DFT results

- CaAuAl2 (space group Cmcm): r2SCAN elastic stiffness C44 48.2 GPa, elastic stiffness C55 76.4 GPa, elastic stiffness C66 43.6 GPa